| Compound | Symmetry | System | Theory | Result |
|---|---|---|---|---|
| InAlMgO4 | R3m | +3% shear strain between [11-20] and [0001] | PBE | average nearest-neighbor distance 1.959 angstrom; shortest In–X distance (X in the first shell) 2.190 angstrom; maximum first-shell In–neighbour separation r_max 2.234 angstrom |
| orthorhombic intermetallic Au4In7Bi | Amm2 | ε_biax = +2.4% in the (100) plane, all other strains zero | PBE | average nearest-neighbor distance 2.926 angstrom; shortest In–X distance (X in the first shell) 2.897 angstrom; maximum first-shell In–neighbour separation r_max 3.458 angstrom |
| tetragonal tantalum tungsten telluride TaWTe8 | P422 | uniaxial strain ∥ [001]: -1.5%, transverse dimensions constant | PBE | average nearest-neighbor distance 2.843 angstrom; shortest Ta–X distance (X in the first shell) 2.882 angstrom; maximum first-shell Ta–neighbour separation r_max 2.882 angstrom |
| orthorhombic tungsten titanium silicide WTiSi2 | Pmc2_1 | uniaxial strain ∥ [001]: +2%, transverse dimensions constant | PBEsol | average nearest-neighbor distance 2.487 angstrom; shortest W–X distance (X in the first shell) 2.512 angstrom; maximum first-shell W–neighbour separation r_max 2.613 angstrom |
| indium(I) chloride (InCl) | - | nanosheet, at the lattice parameters of InBr | PBE | average nearest-neighbor distance 2.791 angstrom; distance between the outermost atomic planes 3.192 angstrom; ⟨dNN⟩ (Cl site, 5-fold coordination) 3.212 angstrom |
| rhombohedral ruthenium cobalt nickel silicide RuCo2NiSi8 | R3m | uniaxial strain ∥ [11-20]: -4.5%, transverse dimensions constant | r²SCAN | average nearest-neighbor distance 2.261 angstrom; shortest Si–X distance (X in the first shell) 2.212 angstrom; maximum first-shell Si–neighbour separation r_max 2.783 angstrom |
| Hf2ZrSe3Te3 | Cm | +2% uniaxial strain along [010], other dimensions held | PBE+D3(BJ) | average nearest-neighbor distance 2.738 angstrom; shortest Hf–X distance (X in the first shell) 2.662 angstrom; maximum first-shell Hf–neighbour separation r_max 2.897 angstrom |
| cubic intermetallic NbW7 | Im-3m | at the lattice parameters of NbAg7 | PBE | average nearest-neighbor distance 2.859 angstrom; ⟨dNN⟩ (W site, 8-fold coordination) 2.859 angstrom |